Calculated properties

crystal, space group, case, method, result
Hf2Ta2C3, C2/m, (31-1) slab, DFT-r2SCAN, vacuum work function 3.80 eV
Ba5Bi2O2, Ima2, -, "Meep, on r2SCAN+rVV10 with the gap of HSE06", metalens zone efficiency at 633 nm 11 %